- CrRbSe2 (R-3m): r²SCAN+rVV10 shifted to the HSE06 gap refractive index at 589 nm (across c) 3.51, refractive index at 589 nm (along c) 2.91
- Ti2IBrCl2 (Pmn21): r²SCAN+U+rVV10 shifted to the HSE06 gap refractive index at 589 nm (along a) 2.07, refractive index at 589 nm (along b) 2.09, refractive index at 589 nm (along c) 1.95
- CaAcTcN4 (P21/m): r²SCAN shifted to the HSE06 gap refractive index at 589 nm (along b) 2.60, refractive index at 589 nm (at 15° from a) 2.73, refractive index at 589 nm (at 35° from c) 2.82
- GaInO6Zn3 (R3m): r²SCAN shifted to the HSE06 gap refractive index at 589 nm (across c) 1.98, refractive index at 589 nm (along c) 1.97
- As4MgSi2Zn (I-4): r²SCAN shifted to the HSE06 gap refractive index at 589 nm (across c) 3.59, refractive index at 589 nm (along c) 3.65
- Ba2NpRb3Se6 (C2/m): r²SCAN+rVV10 shifted to the HSE06 gap refractive index at 589 nm (at 13° from a) 2.11, refractive index at 589 nm (at 45° from c) 2.26, refractive index at 589 nm (at 32° from b) 2.32
- CoFNa2O4P (Pbcn): r²SCAN+U shifted to the HSE06 gap refractive index at 589 nm (along a) 1.59, refractive index at 589 nm (along b) 1.59, refractive index at 589 nm (along c) 1.60
- ClInO4Sb2 (P4/mmm): r²SCAN shifted to the HSE06 gap refractive index at 589 nm (across c) 2.43, refractive index at 589 nm (along c) 2.34
- Ca6H2IN3 (P-3m1): r²SCAN shifted to the HSE06 gap refractive index at 589 nm (across c) 2.29, refractive index at 589 nm (along c) 2.39
- As3Ba3Ga (Pnma): r²SCAN+rVV10 shifted to the HSE06 gap refractive index at 589 nm (along a) 3.60, refractive index at 589 nm (along b) 3.57, refractive index at 589 nm (along c) 3.95
- indium manganite (MnInO3) (P-1): r²SCAN+U shifted to the HSE06 gap refractive index at 589 nm (at 63° from a) 2.03, refractive index at 589 nm (at 17° from c) 2.25, refractive index at 589 nm (at 32° from b) 2.30
- C36H36Fe2O2S2Sn (P1): r²SCAN+rVV10 shifted to the HSE06 gap refractive index at 589 nm (at 51° from c) 1.75, refractive index at 589 nm (at 41° from b) 1.85, refractive index at 589 nm (at 19° from a) 1.90
- silver bismuth sulphide (AgBiS2) (C2/c): r²SCAN shifted to the HSE06 gap refractive index at 589 nm (at 14° from a) 3.67, refractive index at 589 nm (along b) 3.82, refractive index at 589 nm (at 24° from c) 4.29
- Ag2SSe3SnSr (P1): r²SCAN+rVV10 shifted to the HSE06 gap refractive index at 589 nm (at 50° from a) 2.76, refractive index at 589 nm (nearly perpendicular to the bc plane) 3.13, refractive index at 589 nm (at 37° from c) 3.18
- C10H10MnN4O10 (P21/c): r²SCAN+rVV10 shifted to the HSE06 gap refractive index at 589 nm (at 20° from c) 1.48, refractive index at 589 nm (at 41° from a) 1.78, refractive index at 589 nm (along b) 1.87
- As2Cs3CuNa2 (P63/mmc): r²SCAN+rVV10 shifted to the HSE06 gap refractive index at 589 nm (across c) 2.81, refractive index at 589 nm (along c) 3.69
- AsBa (P-62m): r²SCAN+rVV10 shifted to the HSE06 gap refractive index at 589 nm (across c) 2.74, refractive index at 589 nm (along c) 3.48
- InLi4O6Ta (C2): r²SCAN shifted to the HSE06 gap refractive index at 589 nm (perpendicular to the ab plane) 1.90, refractive index at 589 nm (along b) 1.96, refractive index at 589 nm (along a) 1.97
- Ag4BrCl2I (I-4): r²SCAN+rVV10 shifted to the HSE06 gap refractive index at 589 nm (across c) 2.07, refractive index at 589 nm (along c) 2.10
- C18H10F4 (P-1): r²SCAN+rVV10 shifted to the HSE06 gap refractive index at 589 nm (nearly perpendicular to the bc plane) 1.56, refractive index at 589 nm (at 6° from b) 1.90, refractive index at 589 nm (nearly perpendicular to the ab plane) 2.23
- AlGa2LaS6 (C2/c): r²SCAN shifted to the HSE06 gap refractive index at 589 nm (along b) 2.41, refractive index at 589 nm (at 12° from a) 2.43, refractive index at 589 nm (at 13° from c) 2.51
- Br8K2V3 (C2/m): r²SCAN+U+rVV10 shifted to the HSE06 gap refractive index at 589 nm (perpendicular to the bc plane) 1.81, refractive index at 589 nm (along c) 1.83, refractive index at 589 nm (along b) 1.83
- CaGa6Te10 (C2): r²SCAN+rVV10 shifted to the HSE06 gap refractive index at 589 nm (at 32° from a) 3.31, refractive index at 589 nm (along b) 3.38, refractive index at 589 nm (at 32° from c) 3.41
- AsBiK2Rb4 (P-6m2): r²SCAN+rVV10 shifted to the HSE06 gap refractive index at 589 nm (across c) 2.50, refractive index at 589 nm (along c) 2.22